PW6B95-D3(BJ)//ωB97X-D3(BJ) gives the gas-phase reaction SiCl3(CH2CH2CH3) + Si(OCH3)(OSiH3)3 → SiCl2(OCH3)(CH2CH2CH3) + SiCl(OSiH3)3 (second reactant: a molecular model of a methoxy group; surface modeled: silica) (remark: not checked against measurements) an enthalpy of reaction at 298 K of -5.3 kJ mol⁻¹.

RPBE//PBE0-D3(BJ) predicts that the gas-phase reaction Ru(dmbd)(CO)3 → Ru(CO)3 + dmbd (dmbd: 2,3-dimethylbutadiene) (remark: not checked against measurements) has a reaction enthalpy at 298 K of 197.2 kJ mol⁻¹.

PW6B95-D3(BJ)//ωB97X-D3(BJ) gives the gas-phase ligand exchange Hf(N(CH3)2)4 + AlH3 → HfH(N(CH3)2)3 + AlH2(N(CH3)2) (remark: not checked against measurements) an enthalpy of reaction at 298 K of -6.4 kJ mol⁻¹.

ωB97M-V//PBE0-D3(BJ) gives the gas-phase reaction TaH5 + H2S → TaH4(SH) + H2 (remark: not checked against measurements) a reaction enthalpy at 298 K of -130.5 kJ mol⁻¹, a reaction Gibbs free energy at 298 K and 1 bar of -122 kJ mol⁻¹, a reaction Gibbs free energy at 500 K and 1 bar of -117 kJ mol⁻¹ and a reaction Gibbs free energy at 700 K and 1 bar of -113 kJ mol⁻¹.

PBE0-D3(BJ) gives the gas-phase reaction SiH3OCH(CH2N(CH3)2)(CH3) → SiH3OC(CH2)(CH3) + HN(CH3)2 (remark: not checked against measurements) a reaction enthalpy at 298 K of 75.0 kJ mol⁻¹ and an entropy change on reaction at a temperature of 298 K and a pressure of 1 bar of 193 J/(mol K).

PW6B95-D3(BJ)//ωB97X-D3(BJ) predicts that the vapor-phase conversion of NbF5 to Nb(N(CH3)2)F4 by ligand exchange with SiH3N(CH3)2 (byproduct SiH3F) (remark: not checked against measurements) has an enthalpy of reaction at 298 K of -41.5 kJ mol⁻¹.

CCSD(T)//ωB97X-D3(BJ) predicts that the gas-phase addition of BH3 to WO2Cl2 to form WH(O)(BH2O)Cl2 (remark: not checked against measurements) has an enthalpy of reaction at 298 K of -82.4 kJ mol⁻¹.

CCSD(T)//ωB97X-D3(BJ) gives the gas-phase reaction WF6 + Si(CH3)(OSiH3)3 → W(CH3)F5 + SiF(OSiH3)3 (second reactant: a molecular model of a methyl; surface modeled: a low-k organosilicate) (remark: not checked against measurements) an enthalpy of reaction at 298 K of 14.9 kJ mol⁻¹.